Computed values

Formula & Symmetry & System & Theory & Result \\
\hline
Co3Mn7O11 & P21 & temperature: 300 & r2SCAN+U & four-phonon contribution to the total scattering rate of heat-carrying phonons at 300 K (BTE, r2SCAN+U) 18.5 %; mean free path at which the normalized cumulative κ$_{ph}$ reaches 0.5 at 300 K in r²SCAN+U BTE calculations 10.1 nm \\
Ta2VO6 & Pbcn & temperature: 300 & r2SCAN+U & four-phonon contribution to the total scattering rate of heat-carrying phonons at 300 K (BTE, r2SCAN+U) 3.8 %; mean free path at which the normalized cumulative κ$_{ph}$ reaches 0.5 at 300 K in r²SCAN+U BTE calculations 69.4 nm \\
sodium cuprate(III) & Pmmn & temperature: 300 & r2SCAN+U & four-phonon contribution to the total scattering rate of heat-carrying phonons at 300 K (BTE, r2SCAN+U) 22.7 %; mean free path at which the normalized cumulative κ$_{ph}$ reaches 0.5 at 300 K in r²SCAN+U BTE calculations 8.1 nm \\
Mg3VO4 & Pm-3m & temperature: 300 & r2SCAN+U & four-phonon contribution to the total scattering rate of heat-carrying phonons at 300 K (BTE, r2SCAN+U) 8.3 %; mean free path at which the normalized cumulative κ$_{ph}$ reaches 0.5 at 300 K in r²SCAN+U BTE calculations 84.4 nm \\
AlMoB$_{2}$O$_{6}$ & R$\bar{3}$ & temperature: 300, grain: 20 & r2SCAN+U & four-phonon contribution to the total scattering rate of heat-carrying phonons at 300 K (BTE, r2SCAN+U) 2.1 %; mean free path at which the normalized cumulative κ$_{ph}$ reaches 0.5 at 300 K in r²SCAN+U BTE calculations 94.6 nm \\
NiMgB$_{8}$O$_{14}$ & Amm2 & temperature: 300 & r2SCAN+U & four-phonon contribution to the total scattering rate of heat-carrying phonons at 300 K (BTE, r2SCAN+U) 2.7 %; mean free path at which the normalized cumulative κ$_{ph}$ reaches 0.5 at 300 K in r²SCAN+U BTE calculations 142.2 nm \\
NaMoO2 & P63/mmc & temperature: 300 & r2SCAN+U & four-phonon contribution to the total scattering rate of heat-carrying phonons at 300 K (BTE, r2SCAN+U) 16.3 %; mean free path at which the normalized cumulative κ$_{ph}$ reaches 0.5 at 300 K in r²SCAN+U BTE calculations 27.4 nm \\
CrB$_{4}$O$_{6}$N & F$\bar{4}$3m & temperature: 300, grain: 20 & r2SCAN+U & four-phonon contribution to the total scattering rate of heat-carrying phonons at 300 K (BTE, r2SCAN+U) 3.1 %; mean free path at which the normalized cumulative κ$_{ph}$ reaches 0.5 at 300 K in r²SCAN+U BTE calculations 265.0 nm \\
AlCrO$_{4}$H$_{2}$ & Pm & temperature: 300, grain: 20 & r2SCAN+U & four-phonon contribution to the total scattering rate of heat-carrying phonons at 300 K (BTE, r2SCAN+U) 3.2 %; mean free path at which the normalized cumulative κ$_{ph}$ reaches 0.5 at 300 K in r²SCAN+U BTE calculations 43.5 nm \\
dinickel trioxide & C2/m & temperature: 300 & r2SCAN+U & four-phonon contribution to the total scattering rate of heat-carrying phonons at 300 K (BTE, r2SCAN+U) 3.1 %; mean free path at which the normalized cumulative κ$_{ph}$ reaches 0.5 at 300 K in r²SCAN+U BTE calculations 49.7 nm \\
PdCuO$_{2}$ & I4$_{1}$22 & temperature: 300 & r2SCAN+U & four-phonon contribution to the total scattering rate of heat-carrying phonons at 300 K (BTE, r2SCAN+U) 10.7 %; mean free path at which the normalized cumulative κ$_{ph}$ reaches 0.5 at 300 K in r²SCAN+U BTE calculations 188.1 nm; increase in κ$_{L}$ for isotopically pure versus natural material at 300 K in r2SCAN+U 6.5 % \\
FeAlF5 & Cmcm & temperature: 300 & r2SCAN+U & four-phonon contribution to the total scattering rate of heat-carrying phonons at 300 K (BTE, r2SCAN+U) 19.5 %; mean free path at which the normalized cumulative κ$_{ph}$ reaches 0.5 at 300 K in r²SCAN+U BTE calculations 3.3 nm \\